WC run on AgLiNbO6Ta in C2, No. 5 finished: theoretical smallest direct gap = 2.575 eV
r2SCAN meta-GGA run on As2Cu3I2Ta in Imm2, No. 44 finished: theoretical Eg = 0.00 eV
DFT-LDA run on Ga2PSb in Cm finished: average distance from the Ga site to its first coordination shell = 2.605 Å
r2SCAN meta-GGA run on AlCd2 in I4/mmm, No. 139 finished: volume per atom = 21.1 Å3/atom
DFT (PBE) run on Ni9Sn2Sb in I4/mmm finished: volume per atom = 13.0 Å3/atom
DFT (PBE) run on zinc metavanadate in C2, No. 5 (remark: doubtful: this method may have relaxed the cell to another structure than the given one) finished: volume per atom = 14.3 Å3/atom
DFT (PBEsol) run on CuH2NaS2 in C2, No. 5 finished: volume per atom = 18.7 Å3/atom
rev-vdW-DF2 run on Ge2O4SnZn in I4mm, No. 107 finished: volume per atom = 14.9 Å3/atom
DFT (PBE) run on PdPt3Si4 in Pm, No. 6, +1.5% (010) biaxial strain finished: volume per atom = 15.6 Å3/atom
GFN1-xTB (tight binding) run on AlGa3In2N6 in Pm, No. 6, -1.5% (001) biaxial strain finished: total energy per atom referenced to zero strain = 3.527 meV atom⁻¹, avg. in-plane stress (+ = tension) = -2.716 GPa
PET-OMat-S+D3(BJ) (machine-learned potential) run on Cd6SSe5 in P3m1, No. 156, [0001], [11-20] shear strain component = +3.38% finished: total energy per atom referenced to zero strain = 1.230 meV atom⁻¹, shear stress = 0.417 GPa
SevenNet-l3i5 (machine-learned potential) run on CoHfNi2Si4 in Pm, No. 6 finished: ΔHf = -0.50 eV atom⁻¹